With r2SCAN-L, we obtain for CNb2Si in #194 a computed Eg of 0.0 eV. Calculations on In2Ga2Sb3As in R3m with HSE12s yield a computed Eg of 0.0 eV. Calculations on cubic BaTiO3 in Pm-3m (at 12 GPa) with GW (G₀W₀@PBEsol) yield a computed Eg of 3.3 eV. As measured, BaTiO3 (Pm-3m) at ambient pressure has a band gap of 3.41 eV (thermal gap from high-temperature equilibrium conductivity (above 600 C), conductivity minimum vs PO2). Calculations on Pb3Si13 in R3m with WC yield a computed Eg of 0.0 eV. With SCAN+rVV10, we obtain for Fe2Pd2Pt3 in #12 (spins parallel) a computed Eg of 0.0 eV. With GW (G₀W₀@r2SCAN), we obtain for F8Ga2Zr in #12 (on the lattice of TiGa2F8) a computed Eg of 7.3 eV. Calculations on RuSeTe in #10 with HSE06 yield a computed Eg of 0.5 eV. With HSE06, we obtain for AlOsRuZr in #216 a computed Eg of 0.0 eV. With vdW-DF-C09, we obtain for InSb in #166 a computed Eg of 0.0 eV. As measured, InSb (zincblende, F-43m) has a band gap of 0.17 eV (300 K). Calculations on AsFSe in #4 with rVV10 yield a computed Eg of 1.4 eV. Calculations on Al3GaP2Sb2 in #38 (-3% uniaxial strain along [001], other dimensions held) with DD-RSH-CAM yield a computed Eg of 1.1 eV. With HSE06, we obtain for Au5InPd6 in #10 a computed Eg of 0.0 eV. Calculations on AlIn6P5Sb2 in #160 with GAM yield a computed Eg of 0.0 eV. Calculations on AuCs4O2RbS in #123 with PBEsol yield a computed Eg of 1.3 eV. Calculations on ordered Hg0.75Mg0.25S in #38 (+2.4% shear strain between [001] and [010]) with HSE12 yield a computed Eg of 1.5 eV. Calculations on Bi2Se9Y4 in #2 with HSE06+D3(BJ) yield a computed Eg of 2.3 eV.